Calculated properties

Rb2LaThS4 [P2/m, #10] | r2SCAN+rVV10 | optical absorption per unit volume of a small spherical particle in water between 400 and 700 nm 3.6 μm²/μm³ | optical absorption per unit volume of a small spherical particle in water between 700 and 1350 nm 7.6 μm²/μm³
ScMgIrPt [F-43m] | DFT-r2SCAN | optical absorption per unit volume of a small spherical particle in water between 400 and 700 nm 28 μm²/μm³ | optical absorption per unit volume of a small spherical particle in water between 700 and 1350 nm 3.3 μm²/μm³